Simulation summary

Task: estimate the r2SCAN on HSE06 geometries result for Hf(i) in diamond cubic elemental silicon (charge +2, spin 1, about C3v symmetry, nucleus: Hf with 10 Si at 2.52 to 2.85 Å, part of the defect and with the most spin) (remark: the ground state is unsure).
Answer: atomic spin population (Voronoi partitioning) 0.541 electrons